## cubic Sb2O3, under biaxial strain of +1% in the (001) plane, other dimensions fixed
HSE06@PBE results
calculated energy gap: 4.11 eV
expt.: unstrained Sb2O3 (senarmontite, Fd-3m): band gap = 4.2 eV

## CaNi2Ge2 in I4/mmm
LAK results
calculated energy gap: 0.00 eV

## Hf2VC3 in C2/m
DFT (PBEsol) results
calculated energy gap: 0.00 eV

## ordered In0.6Ga0.4 in C2/m
DFT (PBE) results
calculated energy gap: 0.00 eV